Calculated properties

Crystal; Space group; System; Method; Remark; Result
Al2PtBa(11-20) surface; R3m; 8.7 Å film; DFT-HSE06; doubtful; DOS within ~0.2 eV of E_F 0.421 states/eV per atom
Ti2SiAsTe2; P-4m2; nanosheet, 2 layers; r2SCAN-L; -; E_vac − E_F 4.72 eV
Ni3Cu3Pt2Fe2; Pm; -; DFT-PBEsol; -; net magnetization 0.69 μB per atom
MnAl; Pm-3m; -; LDA (VWN); -; net magnetization 0.96 μB per atom
CoTi4Ge3; I4/mcm; -; SevenNet-0 (machine-learned potential); -; lowest optical-branch frequency at the BZ center (negative for an imaginary mode) 68.77 cm-1
Bi12SnO20; I23; Se substituting for O (3-fold site), 1 in 20; DFT-r2SCAN; -; energy of substitution 2.20 eV
YSi3; I4/mmm; point defect In_Si (site 2 of 2), 1 in 24; DFT-HSE06; -; DOS within ~0.4 eV of E_F 0.301 states/eV per atom
Zr2MnIn2Se6(010) surface; C2/m; 11.3 Å film; DFT-r2SCAN; -; "average distance from each atom to its closest neighbor 2.671 angstrom; distance between the top and bottom atomic planes of the slab 11.29 angstrom; minimum atomic pair distance r_min 2.526 angstrom"